amorphous InGaZnO4 with a surface OH density of 6.9 nm⁻², C atom (in a molecule with no bond to the surface; bonded to O and Co; one of 2 alike) of intact adsorbed CoCp(CO)2, 0.86 nm⁻² coverage by r2SCAN ΔSCF on r2SCAN+rVV10 geometries (remark: not checked against measurements; one small patch, and a learned potential made the glass; the surface is metastable, as it has a lower form) -> initial-state part of the C 1s shift (relative to C bonded to O and Co in gaseous CoCp(CO)2) 0.67 eV
(101) face of α-cristobalite (SiO2) bearing 4.9 single silanols (≡Si–OH) per square nanometre, reaction O-GaMe2* + Me2NNH2 → O-GaMe(NHNMe2)* + CH4 (co-reactant's ligand exchange; following O-H* + GaMe3 → O-GaMe2* + CH4; the grafted Ga is bonded to one O and one OH of the surface), slab area 1.63 nm² per cell by rev-vdW-DF2//r2SCAN+rVV10 (remark: not checked against measurements) -> ΔE_rxn (separated reactants → separated products) -0.65 eV, E_rxn at the preferred site among those considered (non-interacting reactants to non-interacting products) -0.92 eV, reaction energy from isolated reactants to adsorbed products (before desorption) -0.79 eV, ΔE_des (gaseous product) 0.14 eV
Si vacancy with added H near the interface of SiO2 on Si0.75Ge0.25(001) strained to Si, distance from interface 1 into the Si0.75Ge0.25: 0.9 Å by HSE06 (remark: one site in one model; the defect moves or rebonds away from this site; includes a wider rearrangement of the stack; the passivant doesn't stay bonded at the defect; not checked against measurements) -> energy gain on capture of a free H atom (positive if bound) without change of the charge state 0 2.97 eV, energy gain on capture of a free H atom (positive if bound) without change of the charge state -1 2.98 eV, energy cost of removing the bound H as a free atom with the Fermi energy at the valence band edge E_v of Si0.75Ge0.25 2.97 eV, binding energy with respect to free atomic hydrogen for a mid-gap Fermi level in Si0.75Ge0.25 (positive means favourable) 2.97 eV, BE w.r.t. free H atom (positive = bound, E_F at Si0.75Ge0.25 CB edge) 2.98 eV
HfO2:(Y,P) in the polar Pca2₁ phase, on 3.12% and 3.12% of cation sites respectively, fully relaxed, single Hf30YPO64 SQS by r2SCAN+rVV10 -> cell volume normalised by the number of cation sites 33.38 Å^3, ⟨δ_polar⟩ of the anions from fluorite sites 0.258 Å
ordered In0.5Al0.5P in P-4m2, As at an interstitial site by HSE06 (remark: a lower state may be missing; a charge may not be stable; a further charge may be stable; this method missed its lab check) -> highest thermodynamically stable charge state 3 e
single-layer AgAlP2Se6 with the CuInP2S6 structure, relaxed from polar initial geometry, dipole pointing upward by r2SCAN+rVV10 (remark: this method missed its lab check; it has no polar well) -> signed offset of the mobile cation above the layer's midplane 0.002 Å
rearranged form of amorphous Al2O3 with F, then modified (O replaced by 2 F: 0.9 per nm²), recoil ejection of AlF2 from the surface, single trajectory, recoil energy 15.64 eV, whole AlF2 group kicked along the outward surface normal, 2 Al–O bonds to the surface, group's Al atom 1.32 Å below the topmost atom, 1.11 nm² cell, 0 K by r2SCAN molecular dynamics (remark: a learned potential made the glass) -> mag. moment on the AlF2 (atomic spheres, 7.93 fs) 0.00 μ_B, mag. moment on the AlF2 (atomic spheres, 16 fs) 0.00 μ_B, mag. moment on the AlF2 (atomic spheres, 24.36 fs) 0.00 μ_B, mag. moment on the AlF2 (atomic spheres, 33.17 fs) 0.00 μ_B, mag. moment on the AlF2 (atomic spheres, 42.67 fs) 0.00 μ_B, mag. moment on the AlF2 (atomic spheres, 55.31 fs) 0.00 μ_B
Mo in Im-3m, Sc diffusing by the vacancy mechanism, Mo-site substitutional–vacancy pair, vacancy also on the Mo site by PBEsol on r2SCAN geometries (remark: not checked against measurements) -> 3D migration barrier 1.30 eV, peak energy of the highest impurity–vacancy exchange step, measured from the most strongly bound impurity–vacancy pair 0.70 eV, E_b(solute–vacancy), with E_b > 0 for attraction 0.06 eV
layer of atomic F on the Al-terminated γ-TiAl(110) surface, indices of the four-atom cell, 4.4 F atoms/nm² by RPBE on rescaled rev-vdW-DF2 geometries (remark: the same calculation in rev-vdW-DF2 missed its lab check on pure metals) -> integral adsorption energy per F atom relative to gaseous HF − ½ H2, negative if exothermic -1.36 eV
freestanding (101)-oriented Hf0.5Zr0.5O2 thin film 8 cation layers thick, cut from the ferroelectric orthorhombic Pca2_1 phase, polar axis: c, cation order: alternating Hf/Zr planes, cell: 1×2 (74 Å²), positive face: 3 F⁻ added per cell, negative face: 3 O replaced with F per cell by one-shot HSE06 on r2SCAN+rVV10 orbitals and geometries (remark: not checked against measurements; includes the effect of the field from its faces' net charge; the bare film is only metastable) -> reaction energy per pair of surface charges added to the bare film, consuming HF and releasing H2O (negative = favorable) -3.119 eV
interstitial H near the SiO2/Ge(001) interface, 4.2 Å into the Ge from interface 2, bonded to 2 Ge at charge +1, bonded to 1 Ge at charge -1 by TASK (remark: one site in one model; shallow levels aren't counted; its depth differs with its charge) -> stable charge state q for E_F = E_V (Ge) 1 e, stable charge q with the Fermi energy at the bottom of the Ge conduction band -1 e
the reactant complex of the gas-phase protolysis Ti(NH2)CpCl2 + NH3 → Ti(NH2)2CpCl + HCl, singlet by ωB97X-D3(BJ) -> H–Cl separation for the bond created by the reaction 2.71 Å, Mayer bond order for the hydrogen–chlorine bond established in the course of the reaction 0.00